Computed values

PBEsol ΔSCF on r2SCAN+rVV10 geometries predicts that a Cl atom (in Cl3Ti; bonded to Ti) of the adsorbed product of the step TiCl4 → TiCl3* + Cl* on β-Ga2O3 (010) surface without adsorbates (adsorption density 0.73 nm⁻²) (remark: not checked against measurements; the surface is metastable, as it has a lower form; the product may have lower forms) has a Cl 2p3/2 binding energy shift relative to Cl bonded to Ti in gas-phase TiCl4 of -1.04 eV. PBEsol on r2SCAN geometries predicts that substitutional Ru on the Pt site at the maximum of the generalized stacking fault energy (GSFE) curve for 1/6[11-2] slip on the (111) plane in platinum (Fm-3m, cubic) (remark: not checked against measurements; this method finds another magnetic state) has an E_seg at the site nearest the fault plane, negative for binding of 0.031 eV and an E_seg at the most stable site near the fault, negative for binding of -0.034 eV. HSE06 ΔSCF on r2SCAN+rVV10 geometries gives an F atom (bonded to S; 2.4 Å above the adsorbate-free surface's top heavy atom; one of 2 alike) of intact adsorbed SF4 on hydroxyl-covered monoclinic HfO2(-111) with OH densities of 2.3 nm⁻² (terminal) and 2.3 nm⁻² (bridging) (adsorption density 0.76 nm⁻²) (remark: its lab check passed, but had no case like this; partly dissociated, with a bond stretched by over 18%; at best metastable, as a reacted form is lower) a binding energy Eb of the fluorine 1s level with respect to the vacuum level of the surface without adsorbates (calibrated to one measured line) of 693.01 eV. HSE06 ΔSCF on r2SCAN geometries predicts that an O atom (of a hydroxyl; neighbours Ga at 1.87 Å (which has 4 O), Ga at 2.20 Å (5 O), Ga at 2.31 Å (5 O); H at 1.008 Å; 1.01 Å from the defect) at interstitial H (charge +1; as a hydroxyl; nearest metals Ga at 2.2 Å, Ga at 2.4 Å, Ga at 2.7 Å, Ga at 2.7 Å and Ga at 2.8 Å) in amorphous indium gallium oxide with an atomic In:Ga ratio of 1:2 (remark: a learned potential made the glass; includes a lasting rearrangement of the glass; without the cell's charged background, about 0.2 eV higher per unit of positive charge) has an EB(O 1s) − ⟨EB(O 1s, defect-free film)⟩ of 1.05 eV. rev-vdW-DF2 gives the reaction SiF2CH3* → CH3* + SiF2* on Si/Ti-terminated C54-TiSi2(131) (axes a < b < c) (remark: not checked against measurements) a reaction energy at infinite separation of the adsorbed species of 0.23 eV. rev-vdW-DF2 gives HCOOH adsorbed on the (211) face of iridium already covered with 1.6 cyclopentadienyl ligands per square nanometer (slab cell with a surface area of 1.82 nm²) (remark: this method missed its lab check on clean surfaces; the clean surface's cell may differ in width) a change in E_ads with respect to the pristine surface (positive = less strongly bound) of 0.06 eV. PBE0-D3(BJ)//ωB97X-D3(BJ) gives the MoO2(CH3)Cl···Ga(CH3)2Cl product complex formed by gas-phase ligand exchange between MoO2Cl2 and Ga(CH3)3 (2S+1 = 1) (remark: not checked against measurements) a H_rel (298 K, separated reactants as zero) of -96.8 kJ/mol. HSE gives an O vacancy near the interface of amorphous HfO2 on amorphous Al2O3 (5.0 Å into the amorphous Al2O3 from interface 1, at a site bonded to 3 Al) (remark: one site in one model; a metastable level; includes a wider rearrangement of the stack; not converged with the cell's size; an unsure charge correction; this method missed its lab check) a (+1/0) charge transition level above the a-HfO2 VBM of 3.24 eV, a (+1/0) charge transition level below the CBM of amorphous HfO2 of 2.32 eV, a (+1/0) charge transition level above the a-Al2O3 VBM of 3.20 eV and a (+1/0) charge transition level below the CBM of amorphous Al2O3 of 2.24 eV.